When Ga4AlP2As3 [R3m] (-1% biaxial strain in the (0001) plane) is calculated with PET-OMAD-S (machine-learned potential), the energy relative to the unstrained cell is 2.208 meV/atom and the mean in-plane stress, positive in tension is -1.653 GPa.
We ran DFT (LDA) on rhombohedral PbSb2Te4 [R-3m] (under biaxial strain of +4.5% in the (0001) plane) and found that its energy relative to the unstrained cell is 26.91 meV/atom and its mean in-plane stress, positive in tension is 2.914 GPa.
We ran DFT-PBE on trigonal indium vanadium carbide (InVC2) [P3m1] (uniaxial ε_[0001] = +2%, ε⊥ = 0) and found that its energy relative to the unstrained cell is 3.211 meV/atom and its uniaxial stress, positive in tension is 3.580 GPa.
When orthorhombic WMoGeSi3 [Amm2] (under biaxial strain of +1% in the (100) plane) is calculated with DFT-PBEsol, the energy relative to the unstrained cell is 4.447 meV/atom and the mean in-plane stress, positive in tension is 5.148 GPa.
When trigonal scandium aluminum nitride (ScAl2N3) [P3m1] (under biaxial strain of +2% in the (0001) plane) is calculated with PET-OMat-S (machine-learned potential), the energy relative to the unstrained cell is 10.40 meV/atom and the mean in-plane stress, positive in tension is 6.705 GPa.
We ran GFN1-xTB (tight binding) on trigonal tin silicide (Sn3Si) [P3m1] (under biaxial strain of -1% in the (0001) plane) and found that its energy relative to the unstrained cell is 1.399 meV/atom and its mean in-plane stress, positive in tension is -0.438 GPa.
We ran PBEsol+D3(BJ) on Sn2S3Se [P3m1] (+1% biaxial strain in the (0001) plane, other dimensions held) and found that its energy relative to the unstrained cell is 1.894 meV/atom and its mean in-plane stress, positive in tension is 1.609 GPa.
When WMoO6 [I4/mmm] (-0.75% biaxial strain in the (100) plane) is calculated with DFT-PBEsol, the energy relative to the unstrained cell is 2.218 meV/atom and the mean in-plane stress, positive in tension is -3.018 GPa.
We ran DFT-PBEsol on TaNbP2 [Pc] (+1% biaxial strain in the (001) plane) and found that its energy relative to the unstrained cell is 3.626 meV/atom and its mean in-plane stress, positive in tension is 3.793 GPa.
When orthorhombic niobia [Cmmm] (uniaxially strained by +2.4% along [100]) is calculated with revPBE (remark: doubtful: it includes the strain energy of another functional's geometry), the energy relative to the unstrained cell is -0.249 meV/atom.
When rhombohedral SnGeSi8 [R3m] (under biaxial strain of +1.5% in the (0001) plane) is calculated with DFT-PBEsol, the energy relative to the unstrained cell is 4.934 meV/atom and the mean in-plane stress, positive in tension is 2.426 GPa.
We ran PET-OMat-S (machine-learned potential) on monoclinic titanium hafnium molybdenum carbide (Ti2HfMoC4) [P2/m] (uniaxial ε_[001] = +3.6%, ε⊥ = 0) and found that its energy relative to the unstrained cell is 20.57 meV/atom and its uniaxial stress, positive in tension is 16.34 GPa.
We ran GFN1-xTB (tight binding) on CuPt-ordered GaAlAs2 [R3m] (uniaxially strained by +2.4% along [0001]) and found that its energy relative to the unstrained cell is 3.796 meV/atom and its uniaxial stress, positive in tension is 2.211 GPa.
When monoclinic CdZn3Se2Te2 [Pm] (under biaxial strain of +2.4% in the (001) plane) is calculated with DFT-PBEsol, the energy relative to the unstrained cell is 8.255 meV/atom and the mean in-plane stress, positive in tension is 2.160 GPa.
We ran MACE-MPA-0 (machine-learned potential) on orthorhombic Si4CGe3 [Amm2] (uniaxially strained by -0.5% along [010]) and found that its energy relative to the unstrained cell is 0.156 meV/atom and its uniaxial stress, positive in tension is -0.546 GPa.
When anti-Ruddlesden–Popper Ba4As2O [I4/mmm] (under biaxial strain of +1.6% in the (100) plane) is calculated with SevenNet-l3i5 (machine-learned potential), the energy relative to the unstrained cell is 3.407 meV/atom and the mean in-plane stress, positive in tension is 0.979 GPa.
We ran PET-OMat-S (machine-learned potential) on trigonal cadmium zinc selenide (Cd7ZnSe8) [P3m1] (sheared by +2.4% between the [11-20] and [0001] axes) and found that its energy relative to the unstrained cell is 0.744 meV/atom and its shear stress is 0.345 GPa.
When orthorhombic Ag2PbGeTe4 [Ama2] (under biaxial strain of -1.6% in the (001) plane) is calculated with PET-OMat-S (machine-learned potential), the energy relative to the unstrained cell is 2.061 meV/atom and the mean in-plane stress, positive in tension is -0.653 GPa.
We ran DFT-PBEsol on a 2D form of WSeTe (both in-plane lattice constants changed by -1.2%) and found that its energy relative to the unstrained cell is 4.052 meV/atom and its mean in-plane stress, positive in tension is -1.589 N/m.
When hexagonal tungsten molybdenum sulfide (WMoS4) [P-6m2] (uniaxially strained by +2.4% along [11-20]) is calculated with PET-OMAD-S+D3(BJ) (machine-learned potential), the energy relative to the unstrained cell is 6.434 meV/atom and the uniaxial stress, positive in tension is 5.282 GPa.
We ran GFN1-xTB (tight binding) on In2Al3NP4 [Cm] (-2% biaxial strain in the (010) plane) and found that its energy relative to the unstrained cell is 6.573 meV/atom and its mean in-plane stress, positive in tension is -2.504 GPa.
When orthorhombic tungsten molybdenum silicide (WMo2Si6) [C222] (under biaxial strain of -0.5% in the (010) plane) is calculated with DFT-PBEsol, the energy relative to the unstrained cell is 1.155 meV/atom and the mean in-plane stress, positive in tension is -2.682 GPa.
When sanmartinite (zinc tungsten oxide) (uniaxially strained by +0.75% along [100]) is calculated with MACE-MPA-0 (machine-learned potential), the energy relative to the unstrained cell is 0.270 meV/atom and the uniaxial stress, positive in tension is 0.996 GPa.
When Hg2SeTe [R3m] (+2% uniaxial strain along [0001], other dimensions held) is calculated with PBE+D3, the energy relative to the unstrained cell is 3.094 meV/atom and the uniaxial stress, positive in tension is 1.438 GPa.
When monoclinic tin silicide (Sn2Si3) [Cm] (under biaxial strain of -2% in the (001) plane) is calculated with GFN1-xTB (tight binding), the energy relative to the unstrained cell is 6.798 meV/atom and the mean in-plane stress, positive in tension is -1.997 GPa.
We ran PET-OMat-S+D3(BJ) (machine-learned potential) on Ta3NbSe16I2 [F222] (-1% uniaxial strain along [001]) and found that its energy relative to the unstrained cell is 0.530 meV/atom and its uniaxial stress, positive in tension is -0.664 GPa.
When wurtzite boron nitride (under biaxial strain of -2.4% in the (0001) plane) is calculated with DFT-PBE, the energy relative to the unstrained cell is 25.26 meV/atom and the mean in-plane stress, positive in tension is -28.24 GPa.
We ran optB88-vdW on Mn6AuGaC2 [P4/mmm] (+1% biaxial strain in the (100) plane) (remark: doubtful: it includes the strain energy of another functional's geometry) and found that its energy relative to the unstrained cell is 1.833 meV/atom.
We ran PET-OMat-S (machine-learned potential) on monoclinic barium strontium cadmium silicide (BaSrCd4Si4) [Cm] (under biaxial strain of +3% in the (001) plane) and found that its energy relative to the unstrained cell is 12.51 meV/atom and its mean in-plane stress, positive in tension is 2.685 GPa.
We ran DFT-PBE on Hf2ZrNbO8 [Pmm2] (+1.5% uniaxial strain along [100], other dimensions held) and found that its energy relative to the unstrained cell is 2.656 meV/atom and its uniaxial stress, positive in tension is 5.253 GPa.
When tetragonal Li2ClF [P4/mmm] (uniaxial ε_[100] = +3%, ε⊥ = 0) is calculated with PBE+D3(BJ), the energy relative to the unstrained cell is 3.163 meV/atom and the uniaxial stress, positive in tension is 2.585 GPa.
When trigonal Mg2Zn2SSe3 [P3m1] (under biaxial strain of +0.5% in the (0001) plane) is calculated with DFT-PBEsol, the energy relative to the unstrained cell is 0.314 meV/atom and the mean in-plane stress, positive in tension is 0.515 GPa.